DFT results

AlHf<sub>5</sub>C<sub>2</sub> (space group P-6m2, #187) was studied in PBEsol, where its electronic DOS in a window of about ±0.2 eV centered on the Fermi energy equals 0.385 states/eV per atom.